First-principles data

HSE06 gives Ca3MgB8O16 (P2_1, no. 4) a theoretical E_gap of 8.44 eV.